Computed values

Within rev-vdW-DF2, the reaction Al(N(CH3)2)(Cp)* → Al(Cp)* + N(CH3)2* on Al-terminated Ni2Al3(10-11) is found to have a transition-state Al–N bond length for the bond being broken of 3.16 angstrom, a rigid-slab imaginary frequency at the first-order saddle point, given as a positive number of 57 1/cm, a net Bader charge of the adsorbate at the transition state of -0.87 e and a ZPE correction to the forward barrier of 0.02 eV.